orthorhombic CoNiCuGe$_2$ in Pmma; r2SCAN; resistivity times mean free path along worst axis 25.0 ×10⁻¹⁶ Ω m²
tetragonal Mo$_5$GeB$_2$ in I4/mcm; r2SCAN; resistivity times mean free path along worst axis 10.5 ×10⁻¹⁶ Ω m²
tetragonal Y$_4$NbN$_5$ in I4; r2SCAN; resistivity times mean free path along worst axis 18.4 ×10⁻¹⁶ Ω m²
orthorhombic SrZrNi$_{10}$ in Pmmm; r2SCAN; resistivity times mean free path along worst axis 17.0 ×10⁻¹⁶ Ω m²; spin polarisation of current 7 %
tetragonal Sc$_2$Hf$_2$Sn$_2$C in I4/mmm; r2SCAN; resistivity times mean free path along worst axis 28.5 ×10⁻¹⁶ Ω m²; spin polarisation of current 3 %
orthorhombic BaPd$_5$As$_2$ in Immm; r2SCAN; resistivity times mean free path along worst axis 23.5 ×10⁻¹⁶ Ω m²
orthorhombic Zr$_6$AuZn$_5$ in Immm; r2SCAN; resistivity times mean free path along worst axis 28.5 ×10⁻¹⁶ Ω m²
tetragonal La$_3$Pd$_{12}$Sn in P4/mmm; r2SCAN; resistivity times mean free path along worst axis 39.5 ×10⁻¹⁶ Ω m²
orthorhombic WPd$_6$Cu$_5$ in Cmmm; r2SCAN; resistivity times mean free path along worst axis 28.4 ×10⁻¹⁶ Ω m²
hexagonal Hf$_3$Ir$_2$Sn$_3$ in P$\bar{6}$2m; r2SCAN; resistivity times mean free path along worst axis 28.2 ×10⁻¹⁶ Ω m²
tetragonal TiNbMn$_2$ in P4/mmm; r2SCAN; resistivity times mean free path along worst axis 10.1 ×10⁻¹⁶ Ω m²; spin polarisation of current -29 %
Ba3Pt2Ag3 in Cmcm; r2SCAN; resistivity times mean free path along worst axis 65.1 ×10⁻¹⁶ Ω m²
tetragonal La$_2$Pt$_4$SnSb$_3$ in P$\bar{4}$m2; r2SCAN; resistivity times mean free path along worst axis 31.5 ×10⁻¹⁶ Ω m²
orthorhombic CoFeS$_3$ in Cmc2$_1$; r2SCAN; resistivity times mean free path along worst axis 530 ×10⁻¹⁶ Ω m²
monoclinic Li$_4$Cu$_3$Cr$_3$Sb$_2$O$_{16}$ in Cm; r²SCAN+U; resistivity times mean free path along worst axis 323 ×10⁻¹⁶ Ω m²; spin polarisation of current 100 %
orthorhombic CoNi in Pmmn; r2SCAN; resistivity times mean free path along worst axis 8.90 ×10⁻¹⁶ Ω m²; spin polarisation of current 57 %
tetragonal ScPd$_2$Ag in P4/mmm; r2SCAN; resistivity times mean free path along worst axis 48.2 ×10⁻¹⁶ Ω m²
tetragonal Ga$_2$GeBi in I$\bar{4}$2d; r²SCAN+rVV10; resistivity times mean free path along worst axis 16.9 ×10⁻¹⁶ Ω m²
tetragonal HfFe$_4$B$_2$ in P4$_2$/mnm; r2SCAN; resistivity times mean free path along worst axis 13.5 ×10⁻¹⁶ Ω m²; spin polarisation of current 43 %
monoclinic La$_3$Ga$_2$ in C2/c; r2SCAN; resistivity times mean free path along worst axis 60.0 ×10⁻¹⁶ Ω m²; spin polarisation of current 3 %
rhombohedral CoHf$_3$S$_6$ in R$\bar{3}$; r2SCAN; resistivity times mean free path along worst axis 124 ×10⁻¹⁶ Ω m²; spin polarisation of current -6 %
orthorhombic Y$_2$Co$_2$Ga in Cmmm; r2SCAN; resistivity times mean free path along worst axis 36.1 ×10⁻¹⁶ Ω m²
hexagonal Ho$_6$RhBi$_2$ in P$\bar{6}$2m; r²SCAN+rVV10; resistivity times mean free path along worst axis 64.7 ×10⁻¹⁶ Ω m²; spin polarisation of current 62 %
hexagonal Ca$_4$Mg$_3$ in P6/mmm; r2SCAN; resistivity times mean free path along worst axis 14.6 ×10⁻¹⁶ Ω m²
orthorhombic Y$_3$Mg$_2$RhPt$_2$Zn in Amm2; r2SCAN; resistivity times mean free path along worst axis 30.9 ×10⁻¹⁶ Ω m²
tetragonal CaAu$_2$Zn$_4$ in P4$_2$/mnm; r2SCAN; resistivity times mean free path along worst axis 14.0 ×10⁻¹⁶ Ω m²
monoclinic Y$_3$AgSn$_3$ in C2/m; r2SCAN; resistivity times mean free path along worst axis 53.6 ×10⁻¹⁶ Ω m²
Th2Al2C3 in Pnnm; r2SCAN; resistivity times mean free path along worst axis 902 ×10⁻¹⁶ Ω m²
Sc2TaRh3 in Cmmm; r2SCAN; resistivity times mean free path along worst axis 13.7 ×10⁻¹⁶ Ω m²
orthorhombic PtZn$_5$ in Cmmm; r2SCAN; resistivity times mean free path along worst axis 10.8 ×10⁻¹⁶ Ω m²
tetragonal FeCo$_5$Ga$_4$ in P4/mmm; r2SCAN; resistivity times mean free path along worst axis 64.8 ×10⁻¹⁶ Ω m²; spin polarisation of current 25 %
tetragonal BaAg$_2$Bi$_2$ in P4/nmm; r²SCAN+rVV10; resistivity times mean free path along worst axis 111 ×10⁻¹⁶ Ω m²